Task: estimate the DFT-r2SCAN result for orthorhombic Mg5HfPt6 in Cmmm.
Answer: crystallographic density D_x 12.74 g/cm³, decomposition energy (negative if stable) 1 meV atom⁻¹, energy of cohesion 5.05 eV atom⁻¹ and DOS(E_F) 0.23 per eV per atom

Q: What does the RPA on parting layers (on PBEsol's orbitals, with r2SCAN+rVV10's spacing and relaxation) give for CuAlP2S6 in R3?
A: The ACFDT-RPA exfoliation energy E_exf is 15.6 meV/Å².

Task: estimate the DFT-r2SCAN result for pyrochlore Ca2Ru2O7.
Answer: atomic volume 12.1 A^3/atom

Q: What does DFT-r2SCAN give for rhombohedral Zr2Ta2C3 in R-3m?
A: The magnetic moment per atom is 0.00 Bohr magnetons per atom.

Q: What does DFT-r2SCAN give for a neutral vacant oxygen site (Va_O) in orthorhombic PZT 40/60 in Pmm2 (at the O-rich extreme)?
A: The E_f is 4.87 eV.

Q: What does DFT-r2SCAN give for the (100) tetragonal La4Sb3Te surface in I4/mmm?
A: The r²SCAN adsorption energy E_ads of molecularly adsorbed H2 is -0.13 eV.

Task: estimate the DFT-HSE06 result for trigonal CaTiTeO6 in P312.
Answer: calculated smallest direct gap 4.71 eV, calculated energy gap including spin-orbit interaction 4.40 eV, crystallographic density D_x 4.48 g/cm³ and decomposition energy (negative if stable) -26 meV atom⁻¹

Q: What does DFT-r2SCAN give for Ba2MoO3F4 in Cc?
A: The magnetic moment per atom is 0.00 Bohr magnetons per atom.

Task: estimate the r2SCAN+rVV10 result for monoclinic CsTl2BS3 in P21/m.
Answer: calculated band-gap energy 2.09 eV

Task: estimate the DFT-r2SCAN result for SrMg2Rh in Cmcm.
Answer: modulus of rigidity 23 GPa and Young modulus 59 GPa

Q: What does the study of a defect (r2SCAN+rVV10, against HSE06's band edges) give for a copper-for-cadmium substitution (Cu_Cd) in tetragonal MgCdSn2As4 in I-4?
A: The E_f(defect) at E_F = (E_V + E_C)/2 for the most favorable chemical potentials is 0.57 eV and the E_form (lowest-energy defect site, midgap E_F, growth conditions favouring the defect) is 0.57 eV.

Task: estimate the DFT-r2SCAN result for a neutral vacant selenium site (Va_Se) in cubic RhAsSe in P213 (at the Se-rich extreme).
Answer: E_f 3.60 eV